DFT results

Crystal, Functional, Remark, Reaction enthalpy at 298 K [kJ/mol]
gas-phase reaction ZrCl3(NHMe) → ZrHCl3 + HN=CH2, CCSD(T)//PBE0-D3(BJ), not checked against measurements, 235.3